First-principles data

Within PBE0-D3(BJ)/SMD//B3LYP-D4, the aqueous cleavage of the Si-Ge bond of SiH(GeH3)F-GeH3 (a cluster model of SiGe) by HF (3 further explicit waters, etchant at 1 mol/L, associative path) (remark: this method missed its lab check) is found to have a Gibbs free energy of the first intermediate (adduct) relative to the separated reactants at 25 °C of 33.3 kJ mol⁻¹.
the aqueous cleavage of the Si-As bond of SiF3-AsH2 (a cluster model of arsenic-doped silicon) by F⁻ (3 further explicit waters, etchant at 1 mol/L, associative path) was studied in ωB97M-V/C-PCM//B3LYP-D4 (remark: this method missed its lab check), where its Gibbs free energy of the first intermediate (adduct) relative to the separated reactants at 25 °C equals -28.3 kJ mol⁻¹, its relative free energy of TS2 at 25 °C (Si-O bond formation, separated reactants taken as zero) equals -12.0 kJ mol⁻¹, its relative Gibbs energy of the adduct INT2 (25 °C, separated reactants as zero) equals -21.6 kJ mol⁻¹, its free-energy change from the separated reactants to the third transition state at 25 °C (breaking of the Si-As bond and transfer of 2 H) equals 13.3 kJ mol⁻¹ and its G<sub>rel</sub> of the product complex (25 °C, reference: infinitely separated reactants) equals -111.3 kJ mol⁻¹.
Within r2SCAN-D4/SMD//B3LYP-D4, the aqueous Ge(OH)F<sub>2</sub>-OGe(OH)<sub>3</sub> + HF<sub>2</sub>⁻ reaction (Ge–O cleavage, GeO<sub>2</sub> cluster model) (3 further explicit waters, etchant at 1 mol/L, associative path) (remark: this method missed its lab check) is found to have a Gibbs free energy of the first intermediate (adduct) relative to the separated reactants at 25 °C of -25.7 kJ mol⁻¹, a relative Gibbs energy of TS2 (Ge-F formation and H transfer, 25 °C, separated reactants = 0) of -16.9 kJ mol⁻¹, a relative Gibbs energy of the adduct INT2 (25 °C, separated reactants as zero) of -49.4 kJ mol⁻¹, a Gibbs free energy change from the isolated reactants to transition state 3 (germanium–oxygen bond scission) at 25 °C of -27.7 kJ mol⁻¹ and a ΔG(INT3, adduct) vs. separated reactants at 25 °C of -50.3 kJ mol⁻¹.
the aqueous cleavage of the Si-Si bond of SiF3-SiH2PH2 (a cluster model of phosphorus-doped silicon) by HF2⁻ (3 further explicit waters, etchant at 1 mol/L, associative path) was studied in ωB97M-V/C-PCM//B3LYP-D4 (remark: this method missed its lab check), where its Gibbs free energy of the first intermediate (adduct) relative to the separated reactants at 25 °C equals -12.9 kJ mol⁻¹, its relative Gibbs energy of TS2 (Si-F formation and H transfer, 25 °C, separated reactants = 0) equals 6.8 kJ mol⁻¹, its relative Gibbs energy of the adduct INT2 (25 °C, separated reactants as zero) equals 2.0 kJ mol⁻¹, its G(TS3) − G(separated reactants), Si–Si breaks, 25 °C equals 46.6 kJ mol⁻¹, its Gibbs free energy of intermediate 3 (bond cleaved, new group on the central atom) relative to the separated reactants at 25 °C equals 26.7 kJ mol⁻¹ and its G<sub>rel</sub> of the product complex (25 °C, reference: infinitely separated reactants) equals -149.5 kJ mol⁻¹.